{"formula": "Mn2AuGe", "sg": "P4/mmm", "xc": "HSE06", "calculated band gap Eg [eV]": 0.00}